{"formula": "Co(acac)3 adsorbed on Co/Si-terminated CoSi2(110)", "case": "acac: acetylacetonate", "xc": "detailed balance with unit sticking on optB88-vdW//rev-vdW-DF2", "remark": "the same calculation in rev-vdW-DF2 missed its lab check on binding energies", "log10 of the desorption rate constant in s⁻¹ (200 °C)": 1.4, "log10 of the desorption rate constant in s⁻¹ (300 °C)": 5.2, "log10 of the desorption rate constant in s⁻¹ (400 °C)": 7.8}
{"formula": "AlH3(N(CH3)3) adsorbed on Al-terminated D023-ZrAl3(110)", "xc": "detailed balance with unit sticking on r2SCAN+rVV10//rev-vdW-DF2", "remark": "the same calculation in rev-vdW-DF2 missed its lab check on binding energies; some starts fell apart, so it may be short-lived", "log10 of the desorption rate constant in s⁻¹ (200 °C)": -2.5, "log10 of the desorption rate constant in s⁻¹ (300 °C)": 0.9, "log10 of the desorption rate constant in s⁻¹ (400 °C)": 3.4}
{"formula": "CH3Cl adsorbate on NiAl(100), Al-terminated", "xc": "detailed balance with unit sticking on rev-vdW-DF2", "remark": "this method missed its lab check on binding energies", "log10 of the desorption rate constant in s⁻¹ (200 °C)": 10.3, "log10 of the desorption rate constant in s⁻¹ (300 °C)": 11.0, "log10 of the desorption rate constant in s⁻¹ (400 °C)": 11.5}
{"formula": "cyclo[CH2CH2CH2CH2CH2CH2](ads) on RuAl(110), Al/Ru-terminated", "xc": "detailed balance with unit sticking on rev-vdW-DF2", "remark": "this method missed its lab check on binding energies", "log10 of the desorption rate constant in s⁻¹ (200 °C)": 7.7, "log10 of the desorption rate constant in s⁻¹ (300 °C)": 9.1, "log10 of the desorption rate constant in s⁻¹ (400 °C)": 10.0}
{"formula": "AlCpCl2 adsorbed on Al-terminated Ni2Al3(10-11)", "xc": "detailed balance with unit sticking on optB88-vdW//rev-vdW-DF2", "remark": "the same calculation in rev-vdW-DF2 missed its lab check on binding energies", "log10 of the desorption rate constant in s⁻¹ (200 °C)": -10.3, "log10 of the desorption rate constant in s⁻¹ (300 °C)": -5.6, "log10 of the desorption rate constant in s⁻¹ (400 °C)": -2.4}
{"formula": "CH3NC(CH3)NCH2 on the Al/Cu-terminated η2-CuAl(001) surface, with a the longest and b the shortest cell axis", "xc": "detailed balance with unit sticking on rev-vdW-DF2", "remark": "this method missed its lab check on binding energies", "log10 of the desorption rate constant in s⁻¹ (200 °C)": -18.2, "log10 of the desorption rate constant in s⁻¹ (300 °C)": -11.6, "log10 of the desorption rate constant in s⁻¹ (400 °C)": -7.0}
{"formula": "MoO2I2 adsorbed on Mo/Si-terminated tetragonal MoSi2(110)", "xc": "detailed balance with unit sticking on rev-vdW-DF2", "remark": "this method missed its lab check on binding energies", "log10 of the desorption rate constant in s⁻¹ (200 °C)": -28.8, "log10 of the desorption rate constant in s⁻¹ (300 °C)": -20.6, "log10 of the desorption rate constant in s⁻¹ (400 °C)": -14.9}
{"formula": "HCHO on the Al/Cu-terminated (101) facet of the θ phase of CuAl2", "xc": "detailed balance with unit sticking on rev-vdW-DF2", "remark": "this method missed its lab check on binding energies", "log10 of the desorption rate constant in s⁻¹ (200 °C)": 1.1, "log10 of the desorption rate constant in s⁻¹ (300 °C)": 3.9, "log10 of the desorption rate constant in s⁻¹ (400 °C)": 5.9}